Calculated properties

gas-phase dissociative ionization e⁻ + Si(O)Me2 → Si(O)Me + CH3⁺ + 2 e⁻ by B2GP-PLYP-D3(BJ)//ωB97X-D3(BJ) (remark: not checked against measurements) -> thermochemical threshold at 0 K 13.32 eV
diamond cubic Si in #227, substitutional Pd dopant, spin-1/2 center with charge -1 and roughly C1 symmetry by DD-PBE0 on HSE06 geometries (remark: not the lowest state that a search found; the ground state is unsure) -> total net spin on palladium atoms 0.20 electrons, total net spin on silicon atoms 0.80 electrons